Calculated properties

r2SCAN+U predicts that BiFeO3 (R-3c, #167) has a zz component of the Bi electric-field-gradient tensor in its principal axis system of 39.3 ×10²¹ V/m², an asymmetry parameter η of the Bi EFG tensor of 0.00, a modulus of the bismuth nuclear quadrupole coupling e²Qq/h of 401 MHz, a highest Bi NQR frequency of 66.9 MHz, a zz component of the Fe electric-field-gradient tensor in its principal axis system of 1.77 ×10²¹ V/m² and an asymmetry parameter η of the Fe EFG tensor of 0.00.
DFT (r2SCAN) gives Fe2Ge3 (R-3c) a zz component of the Fe electric-field-gradient tensor in its principal axis system of -2.24 ×10²¹ V/m², an asymmetry parameter η of the Fe EFG tensor of 0.00, a zz component of the Ge electric-field-gradient tensor in its principal axis system of 18.6 ×10²¹ V/m², an asymmetry parameter η of the Ge EFG tensor of 0.77, a modulus of the germanium nuclear quadrupole coupling e²Qq/h of 88.1 MHz and a highest Ge NQR frequency of 13.9 MHz.